r²SCAN on r²SCAN+rVV10 geometries predicts that a free-standing (100) film of 6 cation layers cut from body-centred tetragonal (P42/mnm) ZnO (indexed on a 5.5 × 5.5 × 3.3 Å cell, 2×1 cell, with 2 HF taken up on each face per 36 Å² cell) (remark: not checked against measurements; sensitive to the arrangement of H) has a magnitude of the difference between its faces' vacuum levels of 0.00 eV.
PBEsol on r²SCAN+rVV10 geometries predicts that an isolated slab of 10 cation layers cleaved from bulk rutile GeO2 (P42/mnm) along the (001) plane (2×2 cell, with 8 H2O taken up on each face per 78 Å² cell) (remark: not checked against measurements; sensitive to the arrangement of H) has a magnitude of the difference between its faces' vacuum levels of 0.00 eV.